Calculated properties

Crystal; Case; Theory; Remark; Cu 2p3/2 binding energy (referenced to the Fermi level, calibrated to one measured line) [eV]; ΔE_B(Cu 2p3/2) relative to the substrate line [eV]
clean Cu(111); "surface Cu atom (bonded to 9 Cu, and to Ir of the adsorbate; 0.1 Å above the adsorbate-free surface's top heavy atom; one of 4 alike) beside intact adsorbed (1,3-cyclohexadiene)(methylcyclopentadienyl)iridium, surface concentration Γ = 0.67 nm⁻²"; RPBE ΔSCF on r2SCAN+rVV10 geometries; "its lab check passed, but had no case like this; partly dissociated, with a bond stretched by over 18%"; 932.45; -0.36